Calculated properties

Compound & Symmetry & Case & Theory & Remark & Result & measured \\
\hline
monoclinic CsAuSe3 & C2/c & (010)-oriented surface, 13.1 Å thick & r2SCAN & - & E_vac − E_VBM 5.40 eV & - \\
Ag2PdF4 & - & (010) film, about 9 Å thick (on the ordered crystal's own axes) & LDA & - & E_vac − E_VBM 6.29 eV & - \\
monoclinic AgSn2Bi & P21/m & - & HSE06 & doubtful: it includes the strain energy of another functional's geometry & formation enthalpy 0.12 eV per atom & - \\
orthorhombic CdSnO2 & Pmm2 & - & mBEEF & doubtful: a label or description may not fit the structure that was computed & computed energy gap between occupied and unoccupied states 0.864 eV & - \\
tetragonal Co3PdNi2 & P4/mmm & - & PBEsol & without LO-TO splitting & highest-frequency Γ mode without LO–TO splitting 270 cm^-1 & - \\
Ba2SbSnP & P21/m & (010) surface, 9.2 Å film & MS-PBEl & - & CBM depth below vacuum 2.42 eV & - \\
orthorhombic CaMgNi2In4 & Amm2 & (010)-oriented surface, 6.3 Å thick & PBEsol & - & workfunction 3.84 eV & - \\
cubic Nb3Ru & Pm-3n & vanadium at the Nb position, 1/24 substitution & HSE06 & - & density of states within about 0.4 eV of the Fermi energy 0.540 states/eV per atom & - \\
YbMgGe & Pnma & neutral H interstitial, 24-atom cell & MS-PBEl & - & density of states within about 0.4 eV of the Fermi energy 0.245 states/eV per atom & - \\
monoclinic GeSi5 & P2/c & neutral Si-on-Ge antisite, 48-atom supercell, Ge-rich conditions & rev-vdW-DF2 & doubtful: it includes the strain energy of another functional's geometry & defect formation energy -0.11 eV & - \\
orthorhombic AgAlSnSe4 & Imma & P at the Se position (next to 1 Ag, 2 Al and 1 Sn), 1/16 substitution & r2SCAN & - & unit cell dimension a 7.713 Å; lattice constant b 7.903 Å; c 10.98 Å; mean dopant–neighbour distance over the 4 closest atoms 2.479 Å; volume change per atom -0.824 % & - \\
tetragonal GdFeSi & P4/nmm & neutral Si-site vacancy, simulation box of 24 atoms & r2SCAN & - & density of states within about 0.4 eV of the Fermi energy 0.766 states/eV per atom; spin polarisation in the vicinity of the Fermi level -30.60 %; total spin moment ms of the cell 80.64 μ_B; largest atomic spin magnetic moment 7.313 μ_B & - \\
AgAsO3 & C2/m & (110) surface, 12.2 Å film & HISS & - & computed energy gap 3.10 eV & - \\
tetragonal calcium silicon nitride (CaSiN2) & I-42d & Bi at the Si position, 1/16 substitution & HSE06 & - & unit cell dimension a 5.230 Å; c 7.226 Å; mean dopant–neighbour distance over the 4 closest atoms 2.176 Å; volume change per atom 3.172 % & - \\
tetragonal iridium dioxide (IrO2) & P42/mnm & - & HSE06 & - & density of states within about 0.4 eV of the Fermi energy 0.371 states/eV per atom & - \\
tetragonal Hf4ZrC2N3 & I4mm & - & r²SCAN+SOC & - & density of states within about 0.4 eV of the Fermi energy 0.242 states/eV per atom & - \\
rhombohedral La2CoNiO6 & R-3 & (11-20)-oriented surface, 8.1 Å thick & r2SCAN & doubtful & spin polarisation in the vicinity of the Fermi level -23.05 % & - \\
hexagonal La2O3 & P-3m1 & (10-11) surface, 11.8 Å film & HSE06 & - & computed smallest direct gap 2.040 eV & La2O3 (C-form, Ia-3): optical gap = 5.6 eV (film, onset of strong absorption, UV absorption edge) \\
tetragonal HfZr4C5 & I4/mmm & neutral C-site vacancy (next to 4 Hf and 2 Zr), simulation box of 50 atoms & r2SCAN & - & density of states within about 0.4 eV of the Fermi energy 0.135 states/eV per atom & - \\
tetragonal silicon dioxide (SiO2) & I41/amd & N at the O position (site 1 of 3), x_N = 6.25% & PBEsol & - & computed largest eigenvalue gap in the neighborhood of the Fermi level 4.199 eV; computed energy gap between occupied and unoccupied states 0.464 eV & undoped SiO2 (phase not stated): band gap = 9.1 eV (298 K) \\
trigonal zirconium(IV) molybdate (ZrMo2O8) & P-3m1 & As at the Mo position, x_As = 16.7% & PBEsol+SOC & - & total spin moment ms of the cell 1 μ_B; largest atomic spin magnetic moment 0.454 μ_B; largest single-atom μ_orb (magnitude) 0.058 μ_B & - \\
tetragonal BaCu2O2 & I41/amd & Zr at the Cu position, 1/12 substitution & PBEsol & - & computed largest eigenvalue gap in the neighborhood of the Fermi level 0.738 eV; computed energy gap between occupied and unoccupied states 0.000 eV & - \\
tetragonal Sr2Cu3Ga4Ge & P-4m2 & - & HISS & - & density of states within about 0.4 eV of the Fermi energy 0.313 states/eV per atom & - \\
trigonal Ga4Al2AsSb5 & P3m1 & Sn at the Sb position (site 3 of 5), 1/20 substitution & LDA & doubtful: the moment doesn't fit the electron count, so bands are partly filled on this k-mesh & total spin moment ms of the cell 0.545 μ_B; largest atomic spin magnetic moment 0.137 μ_B & - \\